Computed values

Be2Mg2ZnO5 in Imm2 | PBEsol | energy of mixing from Be2Zn3O5 and Be2Mg3O5 in the Imm2 structure: -3.025 meV/atom